Computed values

zincblende Ge0.5Si0.5, substitutional lanthanum impurity at the germanium site, off-center lanthanum in the -1 charge state, interstitial-like with an adjacent vacancy, ordered host model | DFT-r2SCAN (remark: rough, as an atom is too loosely held to be harmonic) | stretching force constant between La and Si (the 2 nearest Si among the neighbors of La and of its starting site): 6.4 eV/Å² | stretching force constant between La and Si (the 3rd nearest Si among the neighbors of La and of its starting site): 3.9 eV/Å² | stretching force constant between La and Si (the 4th nearest Si among the neighbors of La and of its starting site): 3.8 eV/Å² | stretching force constant between La and Ge (the nearest Ge among the neighbors of La and of its starting site): 3.0 eV/Å²